formula & space group & system & functional & remark & result \\
\hline
wurtzite AlN & P6$_3$mc & Li–Li defect pair (Li$_{\mathrm{Al}}$–Li$_{\mathrm{Al}}$) & PBE0 & the host may rearrange around Li_Al–Li_Al(0); Li_Al–Li_Al can rearrange into a lower defect & (1-/0) thermodynamic transition level above the valence band edge 2.03 eV \\
tetragonal ordered Hg$_{0.4}$Cd$_{0.4}$Zn$_{0.2}$Te & I-4m2 & Te monovacancy (V$_{\mathrm{Te}}$), site 2c at 0 0.5 0.25 & r2SCAN+rVV10 with HSE06 band edges & further charges may be stable & (0/2+) thermodynamic transition level above the valence band edge 0.33 eV; (0/2+) thermodynamic transition level below the conduction band edge 0.55 eV \\
beta-RuP4 & P-1 & N on P's site, site 2i at 0.27 0.43 0.45 & r2SCAN with HSE06 band edges & further charges may be stable & (1-/0) thermodynamic transition level above the valence band edge 1.60 eV; (1-/0) thermodynamic transition level below the conduction band edge 0.33 eV \\
monoclinic HfO$_2$ & - & F–Sc defect pair (F$_{\mathrm{i}}$–Sc$_{\mathrm{Hf}}$) & PBE0 & Sc_Hf–F_i(0) can rearrange into a lower defect; the host may rearrange around Sc_Hf–F_i(0); the host may rearrange around Sc_Hf–F_i(-1); Sc_Hf–F_i can rearrange into a lower defect & (1-/0) thermodynamic transition level above the valence band edge 1.64 eV \\
baddeleyite (ZrO$_2$) & - & Ti–Ca defect pair (Ti$_{\mathrm{Zr}}$–Ca$_{\mathrm{Zr}}$) & HSE06 & - & (3-/2-) thermodynamic transition level above the valence band edge 4.31 eV; (3-/2-) thermodynamic transition level below the conduction band edge 0.90 eV \\
trigonal BaSr$_2$As$_2$ & P-3m1 & H in an interstitial position (H$_{\mathrm{i}}$) & DD-RSH-CAM & - & (1-/1+) thermodynamic transition level above the valence band edge 1.32 eV; (1-/1+) thermodynamic transition level below the conduction band edge 1.00 eV \\
h-BN & P63/mmc & C on N's site & r2SCAN+rVV10 with HSE06 band edges & further charges may be stable & (1-/0) thermodynamic transition level above the valence band edge 2.54 eV; (1-/0) thermodynamic transition level below the conduction band edge 2.98 eV \\
monoclinic CaMgSi$_2$O$_6$ & C2/c & Al replacing Mg (Al$_{\mathrm{Mg}}$) & r2SCAN with HSE06 band edges & - & (1-/1+) thermodynamic transition level above the valence band edge 5.41 eV; (1-/1+) thermodynamic transition level below the conduction band edge 1.10 eV \\
orthorhombic Mg$_2$VN$_3$ & Cmc2$_1$ & antisite vanadium on the Mg sublattice & DD-RSH-CAM & - & (2+/3+) thermodynamic transition level above the valence band edge 0.42 eV; (2+/3+) thermodynamic transition level below the conduction band edge 3.33 eV; (1+/2+) thermodynamic transition level above the valence band edge 1.50 eV; (1+/2+) thermodynamic transition level below the conduction band edge 2.25 eV; (0/1+) thermodynamic transition level above the valence band edge 2.59 eV; (0/1+) thermodynamic transition level below the conduction band edge 1.16 eV \\
orthorhombic MgSe$_2$O$_5$ & Pbcn & Al replacing Mg (Al$_{\mathrm{Mg}}$) & r2SCAN with HSE06 band edges & - & (0/1+) thermodynamic transition level above the valence band edge 2.60 eV; (0/1+) thermodynamic transition level below the conduction band edge 1.79 eV \\
stannite Ag$_2$CdSnS$_4$ & - & Ag monovacancy (V$_{\mathrm{Ag}}$) & DD-RSH-CAM & further charges may be stable & (1-/1+) thermodynamic transition level above the valence band edge 0.33 eV; (1-/1+) thermodynamic transition level below the conduction band edge 1.41 eV \\
α-cristobalite GeO$_2$ & P4$_1$2$_1$2 & O monovacancy (V$_{\mathrm{O}}$) & r2SCAN with HSE06 band edges & - & (0/2+) thermodynamic transition level above the valence band edge 1.78 eV; (0/2+) thermodynamic transition level below the conduction band edge 3.67 eV; (1-/0) thermodynamic transition level above the valence band edge 5.36 eV; (1-/0) thermodynamic transition level below the conduction band edge 0.09 eV \\
trigonal ordered Ga$_{0.5}$Al$_{0.5}$N & P3m1 & Si replacing Al (Si$_{\mathrm{Al}}$) & DD-RSH-CAM & - & (0/1+) thermodynamic transition level above the valence band edge 4.83 eV; (0/1+) thermodynamic transition level below the conduction band edge 0.04 eV \\
tetragonal MgInAlTe$_4$ & I-4 & Sn replacing In (Sn$_{\mathrm{In}}$) & DD-RSH-CAM & - & (0/1+) thermodynamic transition level above the valence band edge 1.47 eV; (0/1+) thermodynamic transition level below the conduction band edge 1.04 eV; (1-/0) thermodynamic transition level above the valence band edge 1.69 eV; (1-/0) thermodynamic transition level below the conduction band edge 0.82 eV \\
monoclinic C$_4$H$_2$Cl$_2$N$_4$O$_2$ & C2/c & Cl monovacancy (V$_{\mathrm{Cl}}$), site 8f at 0.16 0.24 0.36 & DD-RSH-CAM & further charges may be stable & (0/1+) thermodynamic transition level above the valence band edge 1.28 eV; (0/1+) thermodynamic transition level below the conduction band edge 3.96 eV; (1-/0) thermodynamic transition level above the valence band edge 5.08 eV; (1-/0) thermodynamic transition level below the conduction band edge 0.16 eV \\
monoclinic YSbS$_3$ & P2$_1$/m & interstitial S (S$_{\mathrm{i}}$) & r2SCAN+rVV10 with HSE06 band edges & further charges may be stable & (2-/0) thermodynamic transition level above the valence band edge 0.56 eV; (2-/0) thermodynamic transition level below the conduction band edge 0.83 eV \\